Computed values

trigonal S<sub>5</sub>Se<sub>5</sub>Sn<sub>2</sub>Ti<sub>3</sub> (P3m1, #156) was studied in r2SCAN+D3(BJ), where its mass per unit volume equals 4.665 g/cm3, its mean NN distance equals 2.535 Å, its unit-cell edge length a equals 3.592 Å, its cell length c equals 29.82 Å and its mean bond length between the Ti site and its 6 nearest neighbours equals 2.511 Å.
Within PBEsol, triclinic ordered CaAs<sub>0.5</sub>P<sub>3.5</sub> (P1, #1) is found to have a mass per unit volume of 2.681 g/cm3, a mean NN distance of 2.315 Å, a unit-cell edge length a of 5.194 Å, a b of 5.724 Å, a cell length c of 7.828 Å and a mean bond length between the Ca site and its 6 nearest neighbours of 2.943 Å.
tetragonal AgLuO (P4/nmm, #129) was studied in r2SCAN, where its mass per unit volume equals 9.528 g/cm3, its mean NN distance equals 2.389 Å, its unit-cell edge length a equals 3.779 Å, its cell length c equals 7.294 Å and its mean bond length between the Lu site and its 4 nearest neighbours equals 2.173 Å.
Within r2SCAN+D3(BJ), HfZrTiTe6 (R3) is found to have a mass per unit volume of 6.757 g/cm3, a mean NN distance of 2.816 Å, a unit-cell edge length a of 6.781 Å, a cell length c of 20.05 Å and an average nearest-neighbor distance around Te (CN = 3) of 2.850 Å.
Within r2SCAN, trigonal Be<sub>3</sub>Mg<sub>3</sub>S<sub>5</sub>Te (P3m1, #156) is found to have a mass per unit volume of 2.703 g/cm3, a mean NN distance of 2.273 Å, a unit-cell edge length a of 3.813 Å, a cell length c of 18.93 Å and a mean bond length between the Be site and its 4 nearest neighbours of 2.292 Å.
Pb4SSeTe2 (R3m) was studied in r2SCAN, where its mass per unit volume equals 7.090 g/cm3, its mean NN distance equals 2.882 Å, its unit-cell edge length a equals 5.361 Å, its cell length c equals 33.73 Å and its mean bond length between the Pb site and its 4 nearest neighbours equals 3.043 Å.
rhombohedral Al<sub>2</sub>Ga<sub>4</sub>InSb<sub>7</sub> (R3m, #160) was studied in r2SCAN, where its mass per unit volume equals 5.157 g/cm3, its mean NN distance equals 2.670 Å, its unit-cell edge length a equals 4.389 Å, its cell length c equals 75.29 Å and its mean bond length between the Sb site and its 4 nearest neighbours equals 2.689 Å.
tetragonal Se<sub>3</sub>Sn (P4/mmm, #123) was studied in r2SCAN, where its mass per unit volume equals 6.012 g/cm3, its mean NN distance equals 2.876 Å, its unit-cell edge length a equals 4.068 Å, its cell length c equals 5.937 Å and its mean bond length between the Se site and its 6 nearest neighbours equals 2.907 Å.